process AlF₃(C₂H₄)(g) + e⁻ → AlF₂(C₂H₄)(g) + F⁺(g) + 2e⁻
functional: r2SCAN-D4//ωB97X-D3(BJ)
remark: not checked against measurements
thermodynamic threshold energy at 0 K: 23.58 eV

WF₅⁺ + CF₃ + 2e⁻ channel in electron ionization of gas-phase W(CF₃)F₅
functional: B2GP-PLYP-D3(BJ)//ωB97X-D3(BJ)
remark: not checked against measurements
thermodynamic threshold energy at 0 K: 10.74 eV

process PtOBr(g) + e⁻ → PtO(g) + Br⁺(g) + 2e⁻
functional: PBE0-D3(BJ)//ωB97X-D3(BJ)
remark: not checked against measurements; a ground state's spin is unsure
thermodynamic threshold energy at 0 K: 14.64 eV

the gas-phase dissociative electron attachment e⁻ + C2N2 → NCC⁻ + N, parent molecule: cyanogen
functional: PBE0-D3(BJ)//ωB97X-D3(BJ)
remark: not checked against measurements
thermodynamic threshold energy at 0 K: 5.64 eV

gas-phase dissociative electron attachment e⁻ + ZrMeF → ZrF + CH3⁻
functional: PBE0-D3(BJ)//ωB97X-D3(BJ)
remark: not checked against measurements; a ground state's spin is unsure
thermodynamic threshold energy at 0 K: 3.25 eV

gas-phase dissociative electron attachment e⁻ + AlMe2(NSi2H6) → AlMe2⁻ + NSi2H6
functional: r2SCAN-D4//ωB97X-D3(BJ)
remark: not checked against measurements
thermodynamic threshold energy at 0 K: 3.95 eV

the gas-phase dissociative ionization e⁻ + SiMe2(nBu) → SiMe2⁺ + nBu + 2 e⁻
functional: B2GP-PLYP-D3(BJ)//ωB97X-D3(BJ)
remark: not checked against measurements
thermodynamic threshold energy at 0 K: 10.20 eV

loss of Br⁻ from GaBr₃ on gas-phase electron attachment to leave neutral GaBr₂
functional: r2SCAN-D4//ωB97X-D3(BJ)
remark: not checked against measurements
thermodynamic threshold energy at 0 K: 0.14 eV

O⁻ + Cd channel in DEA to gaseous CdO
functional: B2GP-PLYP-D3(BJ)//ωB97X-D3(BJ)
remark: not checked against measurements; the neutral has a lower form
thermodynamic threshold energy at 0 K: -0.75 eV

gas-phase ion-pair formation e⁻ + Si(CH2SiMe3)Cl3 → SiCl3⁻ + CH2SiMe3⁺ (rearranged) + e⁻
functional: B2GP-PLYP-D3(BJ)//ωB97X-D3(BJ)
remark: not checked against measurements
thermodynamic threshold energy at 0 K: 7.64 eV

gas-phase dissociative ionization e⁻ + TeCl(OMe) → TeCl + OCH3⁺ (rearranged) + 2 e⁻
functional: r2SCAN-D4//ωB97X-D3(BJ)
remark: not checked against measurements
thermodynamic threshold energy at 0 K: 9.49 eV

loss of F⁻ from MoF₃Cl on gas-phase electron attachment to leave neutral MoF₂Cl
functional: B2GP-PLYP-D3(BJ)//ωB97X-D3(BJ)
remark: not checked against measurements
thermodynamic threshold energy at 0 K: 1.22 eV

TiCl₃⁺ + H + 2e⁻ channel in electron ionization of gaseous TiHCl₃
functional: ωB97M-V//ωB97X-D3(BJ)
remark: not checked against measurements
thermodynamic threshold energy at 0 K: 11.19 eV

the gas-phase dissociative electron attachment e⁻ + Co(NH2) → Co + NH2⁻
functional: ωB97M-V//ωB97X-D3(BJ)
remark: not checked against measurements; spin-contaminated
thermodynamic threshold energy at 0 K: 2.32 eV

gas-phase dissociative ionization e⁻ + InMe2(SiH3) → InMe(SiH3) + CH3⁺ + 2 e⁻
functional: ωB97M-V//ωB97X-D3(BJ)
remark: not checked against measurements
thermodynamic threshold energy at 0 K: 12.43 eV

the gas-phase dissociative electron attachment e⁻ + GaEt2Cl → GaEt2 + Cl⁻
functional: CCSD(T)//ωB97X-D3(BJ)
remark: not checked against measurements
thermodynamic threshold energy at 0 K: 1.22 eV